Dy1 Fe6 Ga1 Ge5 (P-6m2) by r²SCAN => compression modulus 128 GPa
La1 Pt1 Si1 (I41md) by r²SCAN => calculated electronic band gap 0.00 eV; vs observed: band gap = 0 eV (tI12, a metal, no gap)